With PET-OMAD-S (machine-learned potential), we obtain for TaMoPt8 in Cmmm, no. 65 a bulk modulus of 264 GPa.